TiNbCo4 (space group F-43m), +2.4% biaxial strain in the (111) plane by PBEsol → calculated bandgap 0.00 eV